First-principles data

[revTPSS] IrAsTe (space group Pmn2_1, No. 31), (100) surface plane, 17.7 Å thin film: vacuum work function = 4.8 eV
[r2SCAN meta-GGA] Pd9TaMg2 (space group P4/mmm, No. 123), neutral hydrogen interstitial, supercell size: 24 atoms: largest displacement of a host atom = 0.017 Å
[AM05] PdCsTe (space group C2/m, No. 12), neutral cesium vacancy, 36-site supercell, all Δμ = 0 relative to the elemental phases (remark: doubtful: it includes the strain energy of another functional's geometry): energy of formation = 1.9 eV
[DFT (PBEsol)] Zn2Ag3La (space group P6/mmm, No. 191), neutral lanthanum vacancy, 36-site supercell, all Δμ = 0 relative to the elemental phases: energy of formation = 2.6 eV
[TM] Al2Fe5Si (space group Fmmm, No. 69), gallium at the silicon position, 1 out of 4 (remark: doubtful: it includes the strain energy of another functional's geometry): substitution energy = 1.5 eV
[SevenNet-l3i5 (machine-learned potential)] Al6Ga2N7P (space group P3m1, No. 156): formation energy per atom = -1.1 eV/atom
[HSE06 hybrid DFT] HfFr4Te4 (space group Fmm2, No. 42): computed band-gap energy = 2.9 eV
[r²SCAN+rVV10] Al2Ni3PdHf2 (space group P3m1, No. 156), (11-20) surface plane, 8.2 Å thin film: vacuum work function = 4.5 eV
[r2SCAN meta-GGA] CrB-type NiB: lattice constant a = 2.917 Å, b-axis length = 7.310 Å, c lattice constant = 2.964 Å [measured: a = 2.93 Å (oC8, on the paper's own axes)]
[HISS] Cu2Ni3Co (space group P3m1, No. 156), (11-20) surface plane, 6.2 Å thin film: vacuum work function = 4.2 eV
[HSE12] Pt2CoGe4 (space group C2/m, No. 12), (010) surface plane, 8.3 Å thin film: vacuum work function = 4.5 eV
[r2SCAN meta-GGA] Co2YP2 (space group P4/nmm, No. 129), (100) surface plane, 3.9 Å thin film: surface energy γ = 1.4 J m-2
[DFT-LDA] Pd4Sr2GeAs3 (space group P-4m2, No. 115): density of states N(E) averaged over approximately EF ± 0.4 eV = 0.529 states/eV per atom
[SG4] BiNO4 (space group Aem2, No. 39): mean electronic dielectric constant ε∞ = 4.105, directionally averaged long-wavelength refractive index = 2.026
[MVS] TiSi7C8 (space group Cm), P substituting for C (site 6 of 8), 1 in 16: net spin magnetisation per cell = 0.928 Bohr magnetons, largest atomic spin magnetic moment = 0.386 Bohr magnetons
[DFT (PBEsol)] NiCo2Si3, (11-20)-oriented film, roughly 8 Å in thickness, a {110} face of the cubic parent, outermost cobalt substituted with iridium: vacuum work function = 4.8 eV